Computed values

Sr₂Pt₃PdAl₄ (P-4m2, no. 115), neutral platinum on the aluminum site (site 2 of 3), 30-atom cell; r2SCAN; mean outward shift of the defect site's first shell of neighbours: 0.129 Å; largest shift of a host atom: 0.132 Å
Sc2S3 (Fddd), Cu substituting for Sc (site 2 of 2), 1 in 16; PET-OMat-S+D3(BJ) (machine-learned potential); substitution energy: 6.29 eV